the product complex of the gas-phase ligand exchange HfI4 + Al(CH3)3 → Hf(CH3)I3 + Al(CH3)2I (singlet) was studied in ωB97M-V//ωB97X-D3(BJ) (remark: not checked against measurements), where its enthalpy relative to the separated reactants at 298 K equals -61.7 kJ mol⁻¹.
the prereaction complex for MoO₂Br₂(g) + HOSiH₂OSiH₂OH(g) → MoO₂(OSiH₂OSiH₂OH)Br(g) + HBr(g) (singlet; path: proton relay through the neighboring OH; second reactant: a molecular model of a pair of neighbouring silanols; surface modeled: silica) was studied in PW6B95-D3(BJ)//ωB97X-D3(BJ) (remark: not checked against measurements), where its enthalpy relative to the separated reactants at 298 K equals -69.7 kJ mol⁻¹.
Within PBE0-D3(BJ)//ωB97X-D3(BJ), the gas-phase WF₆ + AlH₃ ligand-exchange product complex before dissociation into WHF₅ and AlH₂F (singlet spin state) (remark: not checked against measurements) is found to have an enthalpy relative to the separated reactants at 298 K of -176.2 kJ mol⁻¹.
the gas-phase WOCl₄ + Zn(C₂H₅)₂ ligand-exchange product complex before dissociation into WO(C₂H₅)Cl₃ and Zn(C₂H₅)Cl (singlet spin state) was studied in r2SCAN-D4//ωB97X-D3(BJ) (remark: not checked against measurements), where its enthalpy relative to the separated reactants at 298 K equals -118.4 kJ mol⁻¹.